First-principles data

With r2SCAN meta-GGA, we obtain for TaCu₂Ge in P4/mmm a unscreened plasma energy of free electrons of 4.78 eV, a least unscreened plasma energy over polarisations of 3.79 eV, a lowest plasmon of 17.84 eV, a sunlight absorbed by an opaque piece of 50 %, a daylight through a 10 nm film of 26 % and a width of hyperbolic range of 0.00 eV.

Calculations on Ga₅ZnNi₆ in Cmmm with r2SCAN meta-GGA yield a unscreened plasma energy of free electrons of 6.87 eV, a least unscreened plasma energy over polarisations of 6.73 eV, a lowest plasmon of 15.34 eV, a plasmonic quality −ε1/ε2 at 633 nm of 0.15, a sunlight absorbed by an opaque piece of 38 % and a daylight through a 10 nm film of 41 %.

With r2SCAN meta-GGA, we obtain for Zr2RhAu in Amm2 a unscreened plasma energy of free electrons of 3.32 eV, a least unscreened plasma energy over polarisations of 3.26 eV, a lowest plasmon of 14.21 eV, a plasmonic quality −ε1/ε2 at 633 nm of 0.01, a sunlight absorbed by an opaque piece of 43 % and a daylight through a 10 nm film of 26 %.

With r2SCAN meta-GGA, we obtain for SrYPd2P2 in P-3m1 a unscreened plasma energy of free electrons of 3.90 eV, a least unscreened plasma energy over polarisations of 0.50 eV, a lowest plasmon of 1.29 eV, a width of clear window above plasmon of 0.00 eV, a plasmonic quality −ε1/ε2 at 633 nm of 0.00 and a sunlight absorbed by an opaque piece of 51 %.